PBE0-D3(BJ) predicts that the gas-phase reaction Si3H8 → SiH3SiSiH3 + H2 (remark: the same calculation in ωB97M-V missed its lab check on main-group barriers; the saddle lies below the separated products) has a single-step activation enthalpy at 298 K of 189.6 kJ/mol and a single-step activation entropy at 298 K and 1 bar of 5 J/(mol K).

CCSD(T)//ωB97X-D3(BJ) gives the gas-phase abstraction PtCl2(CO)2 + CH3 → PtCl(CO)2 + CH3Cl (remark: the same calculation in ωB97M-V missed its lab check on activation energies; strong spin-orbit coupling is left out; its basis overbinds saddles with such heavy atoms, so the barrier is probably too low) an activation enthalpy at 298 K relative to the separated reactants on the doublet surface of 62.3 kJ/mol.

ωB97M-V//PBE0-D3(BJ) predicts that the gas-phase reaction SiMe3(NiPr2) → SiHMe3 + iPrN=CMe2 (remark: not checked against measurements) has a single-step enthalpy barrier at 298 K of 322.0 kJ/mol, an activation Gibbs energy ΔG‡ at 298 K and 1 bar for a single step of 326 kJ/mol, an activation Gibbs energy ΔG‡ at 500 K and 1 bar for a single step of 327 kJ/mol and an activation Gibbs energy ΔG‡ at 700 K and 1 bar for a single step of 329 kJ/mol.

ωB97M-V//PBE0-D3(BJ) predicts that the gas-phase reaction SiH4 + NH3 → SiH3(NH2) + H2 (remark: not checked against measurements; the barrier from the reactants' complex may be much higher) has a one-step enthalpic barrier at 298 K, measured from the isolated reactants of 171.7 kJ/mol, a single-step activation free energy from separated reactants at 298 K and 1 bar of 209 kJ/mol, a single-step activation free energy from separated reactants at 500 K and 1 bar of 235 kJ/mol and a single-step activation free energy from separated reactants at 700 K and 1 bar of 260 kJ/mol.